DFT results

Crystal & Case & Functional & Remark & O 1s BE (vs. E$_{vac}$ of the adsorbate-free surface, one-point calibration to experiment) [eV] & O 1s BE shift from the substrate signal [eV] \\
\hline
amorphous SiO$_{2}$ surface at a coverage of 4.1 OH per nm² & O atom (in a molecule with no bond to the surface; bonded to C and Si; one of 4 alike) of intact adsorbed Si(OEt)4, areal coverage of 0.69 per square nanometer & PBEsol ΔSCF on r2SCAN+rVV10 geometries & its lab check passed, but had no case like this; one small patch, and a learned potential made the glass; the surface is metastable, as it has a lower form & 537.98 & -0.18 \\
aminated m-HfO$_{2}$(001) (3.8 μ-NH$_{2}$ nm⁻², 3.8 μ-OH nm⁻²) & O atom (in C2H3O2; bonded to C; accepting an H bond from N) of reacted acetic acid (split into C2H3O2 (on Hf) and H (on N)), areal coverage of 0.95 per square nanometer & PBEsol ΔSCF on r2SCAN+rVV10 geometries & its lab check passed, but had no case like this; the surface is metastable, as it has a lower form; other products may be lower & 536.21 & 1.40 \\